{"compound": "the aqueous cleavage of the Hf-O bond of Hf(OH)3-OHf(OH)3 (a cluster model of HfO2) by NH2OH (by its O)", "system": "3 further explicit waters, etchant at 1 mol/L, a path on which the metal first binds the new group", "method": "ωB97M-V/C-PCM//B3LYP-D4", "remark": "this method missed its lab check; includes the metal's uptake of water; the metal may hold too few waters; forms with a further bridge, which can be much lower, were left out", "Gibbs energy of the first transition state relative to the separated reactants (Hf-O forms, 25 °C) [kJ/mol]": -102.0, "Gibbs energy of the intermediate relative to the separated reactants (with the bond whole and a new group other than water on the metal, 25 °C) [kJ/mol]": -162.7, "Gibbs energy of the second transition state relative to the separated reactants (Hf-O breaks, 25 °C) [kJ/mol]": -98.1, "Gibbs energy of the product complex relative to the separated reactants (25 °C) [kJ/mol]": -131.1}
{"compound": "aqueous cleavage of the Si-O bond of Si(C(CH3)3)(OH)2-OSiH3 (a cluster model of a low-k film or a silane's monolayer) by water (helped by H3PO4)", "system": "3 further explicit waters, etchant at 1 mol/L, associative path", "method": "LC-ωPBE-D3(BJ)/SMD//B3LYP-D4", "remark": "this method missed its lab check; in ωB97M-V/SMD it lies below a neighboring minimum, so is no barrier from that side", "Gibbs energy of the first transition state relative to the separated reactants (Si-O forms and 2 H transfers, 25 °C) [kJ/mol]": 108.0}
{"compound": "the aqueous cleavage of the Si-O bond of SiH3-OH by water", "system": "3 further explicit waters, in pure water, associative path", "method": "ωB97M-V/C-PCM//B3LYP-D4", "remark": "this method missed its lab check; in ωB97M-V/SMD it lies below a neighboring minimum, so is no barrier from that side", "Gibbs energy of the first transition state relative to the separated reactants (Si-O forms and 2 H transfers, 25 °C) [kJ/mol]": 99.2, "Gibbs energy of the second transition state relative to the separated reactants (Si-O breaks and 2 H transfers, 25 °C) [kJ/mol]": 98.6}
{"compound": "aqueous cleavage of the Si-O bond of Si(CH3)(OH)2-OSiH3 (a cluster model of a low-k organosilicate) by water (helped by acetic acid)", "system": "3 further explicit waters, etchant at 1 mol/L, associative path", "method": "r²SCAN-D4/SMD//B3LYP-D4", "remark": "this method missed its lab check; in ωB97M-V/SMD it lies below a neighboring minimum, so is no barrier from that side", "Gibbs energy of the first transition state relative to the separated reactants (Si-O forms, 25 °C) [kJ/mol]": 67.4}
{"compound": "aqueous oxidation of the Si-As bond of SiH2(OH)-AsH2 (a cluster model of arsenic-doped silicon) by H2O2 with HF", "system": "3 further explicit waters, etchant at 1 mol/L, its parts already together, multistep oxidation", "method": "LC-ωPBE-D3(BJ)/SMD//B3LYP-D4", "remark": "this method missed its lab check; no saddle was found, so a constrained structure stands in for it; in ωB97M-V/SMD it lies below a neighboring minimum, so is no barrier from that side", "Gibbs energy of the first transition state relative to the separated reactants (Si-O forms and H transfer, 25 °C) [kJ/mol]": 84.9}
{"compound": "acid hydrolysis of the Si-O bond of Si(CH2NH2)(OH)2-OSiH3 by H3O⁺ in water (cluster model of a low-k film or silane monolayer)", "system": "3 further explicit waters, etchant at 1 mol/L, associative path", "method": "r²SCAN-D4/SMD//B3LYP-D4", "remark": "this method missed its lab check; in ωB97M-V/SMD it lies below a neighboring minimum, so is no barrier from that side", "Gibbs energy of the first transition state relative to the separated reactants (Si-O forms and 2 H transfers, 25 °C) [kJ/mol]": 7.1, "Gibbs energy of the second transition state relative to the separated reactants (Si-O breaks and H transfer, 25 °C) [kJ/mol]": 17.0}
{"compound": "Si–O scission in Si(OH)F2-OH(aq) by HF + H3O⁺", "system": "3 further explicit waters, etchant at 1 mol/L, its parts already together, associative path", "method": "PBE0-D3(BJ)/SMD//B3LYP-D4", "remark": "this method missed its lab check", "Gibbs energy of the first transition state relative to the separated reactants (Si-F forms and H transfer, 25 °C) [kJ/mol]": 48.0, "Gibbs energy of the first intermediate relative to the separated reactants (adduct, 25 °C) [kJ/mol]": 23.4, "Gibbs energy of the second intermediate relative to the separated reactants (adduct, 25 °C) [kJ/mol]": 10.8}
{"compound": "water-induced Si–H scission in SiH(OH)2-H under aqueous conditions", "system": "3 further explicit waters, in pure water, associative path", "method": "LC-ωPBE-D3(BJ)/SMD//B3LYP-D4", "remark": "this method missed its lab check; in ωB97M-V/SMD it lies below a neighboring minimum, so is no barrier from that side", "Gibbs energy of the first transition state relative to the separated reactants (Si-O forms and H transfer, 25 °C) [kJ/mol]": 73.5}
{"compound": "Si–H oxidation in Si(SiH3)2F–H (Si model cluster) by ClO⁻(aq)", "system": "3 further explicit waters, etchant at 1 mol/L, multistep oxidation", "method": "DLPNO-CCSD(T)/CBS//B3LYP-D4 plus ωB97M-V/SMD solvation", "remark": "this method missed its lab check; no saddle was found, so a constrained structure stands in for it", "Gibbs energy of the first transition state relative to the separated reactants (Si-O forms, 25 °C) [kJ/mol]": 43.1}
{"compound": "reaction of Si(NH2)3–N(CH3)SiH3 (model compound for SiCN) with HF and the H3O⁺ ion that cleaves the Si–N linkage in water", "system": "3 further explicit waters, etchant at 1 mol/L, its parts already together, associative path", "method": "LC-ωPBE-D3(BJ)/SMD//B3LYP-D4", "remark": "this method missed its lab check; no saddle was found, so a constrained structure stands in for it", "Gibbs energy of the first transition state relative to the separated reactants (Si-O forms, 25 °C) [kJ/mol]": -36.1}
{"compound": "acid hydrolysis of the In–P bond in the InP cluster model In(OH)2(H2O)-PH2 by aqueous H3O⁺", "system": "3 further explicit waters, etchant at 1 mol/L, hydrolysis", "method": "DLPNO-CCSD(T)/CBS//B3LYP-D4 plus ωB97M-V/SMD solvation", "remark": "this method missed its lab check; includes the metal's uptake of water; the metal may hold too few waters", "Gibbs energy of the first transition state relative to the separated reactants (3 H transfers, 25 °C) [kJ/mol]": 58.4, "Gibbs energy of the intermediate relative to the separated reactants (with the bond whole and no new group other than water on the metal, 25 °C) [kJ/mol]": -6.6, "Gibbs energy of the product complex relative to the separated reactants (25 °C) [kJ/mol]": -13.2}
{"compound": "HF-assisted oxidation by H2O2 in water of the Si-Ge bond in a SiH3-GeH3 cluster representing SiGe", "system": "3 further explicit waters, etchant at 1 mol/L, its parts already together, multistep oxidation", "method": "LC-ωPBE-D3(BJ)/SMD//B3LYP-D4", "remark": "this method missed its lab check; in ωB97M-V/SMD it lies below a neighboring minimum, so is no barrier from that side", "Gibbs energy of the first transition state relative to the separated reactants (Si-O forms and 4 H transfers, 25 °C) [kJ/mol]": 102.5}
{"compound": "reaction of the HF2⁻ anion with GeH(SiH3)2–OH (model compound for SiGe) that cleaves the Ge–O linkage in water", "system": "3 further explicit waters, etchant at 1 mol/L, associative path", "method": "LC-ωPBE-D3(BJ)/SMD//B3LYP-D4", "remark": "this method missed its lab check; no saddle was found, so a constrained structure stands in for it", "Gibbs energy of the first transition state relative to the separated reactants (Ge-F forms, 25 °C) [kJ/mol]": 44.5, "Gibbs energy of the third transition state relative to the separated reactants (Ge-O breaks, 25 °C) [kJ/mol]": 28.8}
{"compound": "reaction of the OH⁻ anion with GeH2(SiH3)–SiH3 (model compound for SiGe) that cleaves the Ge–Si linkage in water", "system": "no further explicit waters, etchant at 1 mol/L, direct path with no adduct", "method": "ωB97M-V/C-PCM//B3LYP-D4", "remark": "this method missed its lab check; no saddle was found, so a constrained structure stands in for it; with so few waters the separated reactants lie too high, so the etchant seems too reactive", "Gibbs energy of the first transition state relative to the separated reactants (Ge-O forms and Ge-Si breaks, 25 °C) [kJ/mol]": 36.8}
{"compound": "aqueous Ga–As oxidation reaction between H2O2 and the Ga(OH)2(H2O)–AsH2 molecular cluster model of GaAs", "system": "3 further explicit waters, etchant at 1 mol/L, multistep oxidation", "method": "ωB97M-V/SMD//B3LYP-D4", "remark": "this method missed its lab check; includes the metal's uptake of water; the metal may hold too few waters", "Gibbs energy of the first transition state relative to the separated reactants (Ga-O forms, Ga-O breaks and 3 H transfers, 25 °C) [kJ/mol]": 42.6, "Gibbs energy of the intermediate relative to the separated reactants (with the bond whole and a new group other than water on the metal, 25 °C) [kJ/mol]": 3.9}
{"compound": "nucleophilic cleavage of the Si–Br bond in Si(SiH3)3–Br (a cluster model for Si following a halogen etch) by the F⁻ anion in aqueous media", "system": "4 further explicit waters, etchant at 1 mol/L, associative path", "method": "ωB97M-V/C-PCM//B3LYP-D4", "remark": "this method missed its lab check; no saddle was found, so a constrained structure stands in for it", "Gibbs energy of the first transition state relative to the separated reactants (Si-F forms, 25 °C) [kJ/mol]": 32.9, "Gibbs energy of the second transition state relative to the separated reactants (Si-Br breaks, 25 °C) [kJ/mol]": -50.6}
{"compound": "the aqueous cleavage of the Si-Si bond of Si(SiH3)2(OH)-SiH3 (a cluster model of silicon) by NH3", "system": "3 further explicit waters, etchant at 1 mol/L, associative path", "method": "PBE0-D3(BJ)/SMD//B3LYP-D4", "remark": "this method missed its lab check; no saddle was found, so a constrained structure stands in for it", "Gibbs energy of the first transition state relative to the separated reactants (Si-N forms, 25 °C) [kJ/mol]": 57.3, "Gibbs energy of the second transition state relative to the separated reactants (Si-Si breaks, 25 °C) [kJ/mol]": 117.1}
{"compound": "wet-etch reaction in which aqueous F⁻ breaks the Si-Si bond of silicon modeled as a SiH(SiH3)2-SiH3 cluster", "system": "3 further explicit waters, etchant at 1 mol/L, associative path", "method": "DLPNO-CCSD(T)/CBS//B3LYP-D4 plus ωB97M-V/SMD solvation", "remark": "this method missed its lab check; no saddle was found, so a constrained structure stands in for it; in ωB97M-V/SMD it lies below a neighboring minimum, so is no barrier from that side", "Gibbs energy of the first transition state relative to the separated reactants (Si-F forms, 25 °C) [kJ/mol]": 67.8, "Gibbs energy of the second transition state relative to the separated reactants (Si-Si breaks, 25 °C) [kJ/mol]": 114.7}
{"compound": "aqueous Ge–Se oxidation reaction between H2O2 and the GeH2(OH)–SeGeH3 molecular cluster model of GeSe", "system": "3 further explicit waters, etchant at 1 mol/L, multistep oxidation", "method": "ωB97M-V/C-PCM//B3LYP-D4", "remark": "this method missed its lab check; probably too high, as this functional overestimates saddles with a long O-O bond", "Gibbs energy of the first transition state relative to the separated reactants (Se-O forms, O-O breaks and 2 H transfers, 25 °C) [kJ/mol]": 142.2}
{"compound": "reaction of the NH2O⁻ anion with GeH(SiH3)2–SiH3 (model compound for SiGe) that cleaves the Ge–Si linkage in water", "system": "3 further explicit waters, etchant at 1 mol/L, direct path with no adduct", "method": "ωB97M-V/SMD//B3LYP-D4", "remark": "this method missed its lab check; no saddle was found, so a constrained structure stands in for it; in ωB97M-V/SMD it lies below a neighboring minimum, so is no barrier from that side", "Gibbs energy of the first transition state relative to the separated reactants (Ge-O forms and Ge-Si breaks, 25 °C) [kJ/mol]": 111.3}
{"compound": "aqueous-phase Si–F bond cleavage by H2O in a Si(SiH3)3–F cluster representing silicon after halogen etching", "system": "6 further explicit waters, in pure water, associative path", "method": "ωB97M-V/SMD//B3LYP-D4", "remark": "this method missed its lab check; in ωB97M-V/SMD it lies below a neighboring minimum, so is no barrier from that side", "Gibbs energy of the first transition state relative to the separated reactants (Si-O forms and H transfer, 25 °C) [kJ/mol]": 52.3}
{"compound": "aqueous cleavage of the Si-C bond of SiF3-CH=CH2 (a cluster model of a low-k film, as made or after a plasma) by acid hydrolysis with H3O⁺", "system": "3 further explicit waters, etchant at 1 mol/L, associative path", "method": "ωB97M-V/SMD//B3LYP-D4", "remark": "this method missed its lab check; no saddle was found, so a constrained structure stands in for it; in ωB97M-V/SMD it lies below a neighboring minimum, so is no barrier from that side; probably too high, as the hydronium must stay beside the bond", "Gibbs energy of the first transition state relative to the separated reactants (Si-O forms, 25 °C) [kJ/mol]": 53.1}
{"compound": "aqueous In–P oxidation reaction between Cl2 and the In(OH)2(H2O)–PH2 molecular cluster model of InP", "system": "3 further explicit waters, etchant at 1 mol/L, multistep oxidation", "method": "ωB97M-V/C-PCM//B3LYP-D4", "remark": "this method missed its lab check; no saddle was found, so a constrained structure stands in for it; includes the metal's uptake of water; the metal may hold too few waters", "Gibbs energy of the first transition state relative to the separated reactants (P-Cl forms and Cl-Cl breaks, 25 °C) [kJ/mol]": -16.5}
{"compound": "rupture of the Si–N linkage of Si(NH2)F2-NHSiH3, a molecular model of silicon nitride, by HF together with H3PO4 in aqueous medium", "system": "3 further explicit waters, etchant at 1 mol/L, its parts already together, associative path", "method": "PBE0-D3(BJ)/SMD//B3LYP-D4", "remark": "this method missed its lab check; no saddle was found, so a constrained structure stands in for it", "Gibbs energy of the first transition state relative to the separated reactants (Si-O forms and H transfer, 25 °C) [kJ/mol]": 38.7}
{"compound": "Si(SiH3)(OH)2-H + OH⁻ + N(CH3)4⁺ (aq), Si-H bond cleavage (Si cluster)", "system": "3 further explicit waters, etchant at 1 mol/L, its parts already together, associative path", "method": "r²SCAN-D4/SMD//B3LYP-D4", "remark": "this method missed its lab check; no saddle was found, so a constrained structure stands in for it", "Gibbs energy of the first transition state relative to the separated reactants (Si-O forms, 25 °C) [kJ/mol]": 18.3}
{"compound": "aqueous cleavage of the Ge-Ge bond of GeH2-Ge on an edge of a ten-atom cage cut from germanium and capped with H, as on a (100) face (a cluster model of germanium) by water", "system": "3 further explicit waters, in pure water, direct path with no adduct", "method": "r²SCAN-D4/SMD//B3LYP-D4", "remark": "this method missed its lab check; no saddle was found, so a constrained structure stands in for it", "Gibbs energy of the first transition state relative to the separated reactants (Ge-O forms, Ge-Ge breaks and H transfer, 25 °C) [kJ/mol]": 159.3}
{"compound": "wet-etch step in which HCl in water breaks the In-O bond of the In2O3 cluster model In(OH)F(H2O)-OIn(OH)2(H2O)", "system": "3 further explicit waters, etchant at 1 mol/L, its parts already together, a path on which the metal first binds the new group", "method": "PBE0-D3(BJ)/SMD//B3LYP-D4", "remark": "this method missed its lab check; includes the metal's uptake of water; the metal may hold too few waters; forms with a further bridge, which can be much lower, were left out", "Gibbs energy of the first transition state relative to the separated reactants (In-Cl forms, 25 °C) [kJ/mol]": -62.1, "Gibbs energy of the intermediate relative to the separated reactants (with the bond whole and a new group other than water on the metal, 25 °C) [kJ/mol]": -114.4, "Gibbs energy of the second transition state relative to the separated reactants (In-O breaks, 25 °C) [kJ/mol]": -82.0, "Gibbs energy of the product complex relative to the separated reactants (25 °C) [kJ/mol]": -85.9}
{"compound": "hydrolytic cleavage of the Si–O bond in aqueous Si(OH)F2-OH", "system": "3 further explicit waters, in pure water, associative path", "method": "r²SCAN-D4/SMD//B3LYP-D4", "remark": "this method missed its lab check; the vibrations don't confirm a saddle", "Gibbs energy of the first transition state relative to the separated reactants (Si-O forms, 25 °C) [kJ/mol]": 24.2, "Gibbs energy of the fourth transition state relative to the separated reactants (Si-O breaks, 25 °C) [kJ/mol]": 23.8}
{"compound": "reaction of F⁻ with SiH3-SiH3 in water breaking the Si-Si bond (cluster model of Si)", "system": "1 further explicit water, etchant at 1 mol/L, associative path", "method": "r²SCAN-D4/SMD//B3LYP-D4", "remark": "this method missed its lab check; in ωB97M-V/SMD it lies below a neighboring minimum, so is no barrier from that side; with so few waters the separated reactants lie too high, so the etchant seems too reactive", "Gibbs energy of the first transition state relative to the separated reactants (Si-F forms, 25 °C) [kJ/mol]": 18.2}
{"compound": "Si etch reaction in which HF(aq) and H3O⁺(aq) cleave the Si-Si bond of the model cluster SiH2F-SiH3", "system": "3 further explicit waters, etchant at 1 mol/L, its parts already together, associative path", "method": "ωB97M-V/C-PCM//B3LYP-D4", "remark": "this method missed its lab check; in ωB97M-V/SMD it lies below a neighboring minimum, so is no barrier from that side", "Gibbs energy of the first transition state relative to the separated reactants (Si-F forms and H transfer, 25 °C) [kJ/mol]": 58.6}
{"compound": "the aqueous oxidation of the Ge-Ge bond of GeH(GeH3)(OH)-GeH3 (a cluster model of germanium) by H2SO5", "system": "3 further explicit waters, etchant at 1 mol/L, its parts already together, multistep oxidation", "method": "ωB97M-V/C-PCM//B3LYP-D4", "remark": "this method missed its lab check; no saddle was found, so a constrained structure stands in for it", "Gibbs energy of the first transition state relative to the separated reactants (Ge-O forms, 25 °C) [kJ/mol]": 23.8}
{"compound": "aqueous cleavage of the Si-O bond of Si(OH)3-OH by water (helped by H2PO4⁻)", "system": "3 further explicit waters, etchant at 1 mol/L, associative path", "method": "ωB97M-V/C-PCM//B3LYP-D4", "remark": "this method missed its lab check; in ωB97M-V/SMD it lies below a neighboring minimum, so is no barrier from that side", "Gibbs energy of the first transition state relative to the separated reactants (Si-O forms and H transfer, 25 °C) [kJ/mol]": 48.9}